Computed values

| crystal | system | functional | remark | transition level ε(0/-2) measured from the VBM [eV] |
|---|---|---|---|---|
| interstitial O in amorphous InGaZnO4 of low density (4.75 g/cm³) | at a site where it rests at charge 0 as a peroxide ion, with O bonded to Ga at 1.91 Å, Zn at 2.03 Å, and O bonded to Ga at 1.89 Å, Zn at 2.20 Å | HSE06 | a learned potential made the glass; not checked against measurements, and a related check on crystals missed; one site in one model | 1.72 |